DFT results

According to r²SCAN, cubic Ti4C3O [Pm-3m, No. 221] has a net spin moment of 0.00 μB per atom. At the r2SCAN+U level, triclinic Ni4TaNb3Sb4O24 [P1, No. 1] (remark: the magnetic order is undecided) shows a net spin moment of 0.00 μB per atom. At the r2SCAN+D4 level, β-GaSe [P6_3/mmc, No. 194] shows a net spin moment of 0.00 μB per atom. According to r²SCAN, tetragonal Nb2TcSe [P4/nmm, No. 129] has a net spin moment of 0.00 μB per atom. According to r2SCAN+U, MgNi2O4 [P2/m] has a net spin moment of 0.00 μB per atom. According to r2SCAN+U, orthorhombic Fe2Ga2As2O9 [Pbam, No. 55] has a net spin moment of 0.00 μB per atom. According to r²SCAN, triclinic Zn11SiSb10 [P1, No. 1] has a net spin moment of 0.00 μB per atom. According to r²SCAN, tetragonal Y4ZrRuRhN [I4mm, No. 107] (remark: the magnetic order is undecided) has a net spin moment of 0.00 μB per atom. At the r²SCAN level, orthorhombic W5NiIr4 [Pmma, No. 51] shows a net spin moment of 0.00 μB per atom. At the r2SCAN+rVV10 level, ScTiH4 [P4/mmm] shows a net spin moment of 0.00 μB per atom. At the r²SCAN level, monoclinic AgAuI2 [Cc, No. 9] shows a net spin moment of 0.00 μB per atom. According to r2SCAN+rVV10, MgRhTe [F-43m] has a net spin moment of 0.00 μB per atom. At the r2SCAN+rVV10 level, MgCdSe4 [R-3] shows a net spin moment of 0.00 μB per atom. At the r²SCAN level, Co3Ni7 [C2/m] shows a net spin moment of 1.08 μB per atom. At the r²SCAN level, orthorhombic RbSbTeO6 [Imma, No. 74] shows a net spin moment of 0.00 μB per atom. At the r2SCAN+U level, rhombohedral MoO(OH) [R3m, No. 160] shows a net spin moment of 0.00 μB per atom. At the r²SCAN level, hexagonal GaZr4N3 [P6_3/mmc, No. 194] shows a net spin moment of 0.00 μB per atom. According to HSE06, hexagonal Al3BS2 [P6_3/mmc, No. 194] has a net spin moment of 0.00 μB per atom. According to r²SCAN, orthorhombic LaNdZr2O7 [Imma, No. 74] (remark: 4f moments left out) has a net spin moment of 0.00 μB per atom. At the r²SCAN level, trigonal Li2TiO2 [P31m, No. 157] shows a net spin moment of 0.00 μB per atom. According to HSE06, Th3P4-type Th3As4 has a net spin moment of 0.00 μB per atom. At the r²SCAN level, MgCo6Ge6 [P-62m] shows a net spin moment of 0.00 μB per atom. At the r2SCAN+rVV10 level, monoclinic SnSb2Te4 [P2/m, No. 10] shows a net spin moment of 0.00 μB per atom. At the r²SCAN level, K2Na4AlO3 [P-1] shows a net spin moment of 0.00 μB per atom.